formula & space group & functional & result \\
\hline
orthorhombic CaBi$_{2}$Se$_{4}$ & Cmcm, orthorhombic & r2SCAN + spin-orbit coupling & valence spin splitting 0.00 meV; valence spin splitting coefficient α 0.00 eV Å; conduction spin splitting 0.00 meV; conduction spin splitting coefficient α 0.00 eV Å \\
monoclinic AgUVO$_{6}$ & P2$_{1}$/c, monoclinic & r2SCAN + spin-orbit coupling & valence spin splitting 0.00 meV; valence spin splitting coefficient α 0.00 eV Å; conduction spin splitting 0.00 meV; conduction spin splitting coefficient α 0.00 eV Å \\
trigonal In$_{3}$OCl$_{7}$ & P3m1, trigonal & r2SCAN + spin-orbit coupling & valence spin splitting 2 meV; conduction spin splitting 0.00 meV \\
monoclinic C$_{15}$H$_{17}$Cl$_{2}$NO & Cc, monoclinic & r2SCAN + spin-orbit coupling & valence spin splitting 0.00 meV; conduction spin splitting 0.00 meV \\
Tl3Ge2Cl7 & I4/mmm & r2SCAN + spin-orbit coupling & valence spin splitting 0.00 meV; valence spin splitting coefficient α 0.00 eV Å; conduction spin splitting 0.00 meV; conduction spin splitting coefficient α 0.00 eV Å \\
tetragonal YAuOTe & P4/nmm, tetragonal & r2SCAN + spin-orbit coupling & valence spin splitting 0.00 meV; valence spin splitting coefficient α 0.00 eV Å; conduction spin splitting 0.00 meV; conduction spin splitting coefficient α 0.00 eV Å \\
verbeekite (palladium diselenide) & - & r2SCAN + spin-orbit coupling & valence spin splitting 0.00 meV; valence spin splitting coefficient α 0.00 eV Å; conduction spin splitting 0.00 meV; conduction spin splitting coefficient α 0.00 eV Å \\
triclinic RbAlAs$_{2}$O$_{7}$ & P$\bar{1}$, triclinic & r2SCAN + spin-orbit coupling & valence spin splitting 0.00 meV; valence spin splitting coefficient α 0.00 eV Å; conduction spin splitting 0.00 meV; conduction spin splitting coefficient α 0.00 eV Å \\
monoclinic AgGaTeS & Cc, monoclinic & r2SCAN + spin-orbit coupling & valence spin splitting 22 meV; valence spin splitting coefficient α 0.56 eV Å; conduction spin splitting 10 meV; conduction spin splitting coefficient α 0.53 eV Å \\
C6H6N10O10 & P21/c & r2SCAN + spin-orbit coupling & valence spin splitting 0.00 meV; valence spin splitting coefficient α 0.00 eV Å; conduction spin splitting 0.00 meV; conduction spin splitting coefficient α 0.00 eV Å \\
orthorhombic Na$_{2}$LiGaAs$_{2}$ & Cmce, orthorhombic & r2SCAN + spin-orbit coupling & valence spin splitting 0.00 meV; valence spin splitting coefficient α 0.00 eV Å; conduction spin splitting 0.00 meV; conduction spin splitting coefficient α 0.00 eV Å \\
scheelite-type NaLaMo2O8 & I-4 & r2SCAN + spin-orbit coupling & valence spin splitting 0.00 meV; conduction spin splitting 0.00 meV \\
C12H8O10P2W2 & P-1 & r2SCAN + spin-orbit coupling & valence spin splitting 0.00 meV; valence spin splitting coefficient α 0.00 eV Å; conduction spin splitting 0.00 meV; conduction spin splitting coefficient α 0.00 eV Å \\
Ba2ZnSbN & P21/m & r2SCAN + spin-orbit coupling & valence spin splitting 0.00 meV; valence spin splitting coefficient α 0.00 eV Å; conduction spin splitting 0.00 meV; conduction spin splitting coefficient α 0.00 eV Å \\
orthorhombic ordered Cs$_{0.75}$K$_{0.25}$Se & Immm, orthorhombic & r2SCAN + spin-orbit coupling & valence spin splitting 0.00 meV; valence spin splitting coefficient α 0.00 eV Å; conduction spin splitting 0.00 meV; conduction spin splitting coefficient α 0.00 eV Å \\
C8HN4O2Rb & P21/c & r2SCAN + spin-orbit coupling & valence spin splitting 0.00 meV; valence spin splitting coefficient α 0.00 eV Å; conduction spin splitting 0.00 meV; conduction spin splitting coefficient α 0.00 eV Å \\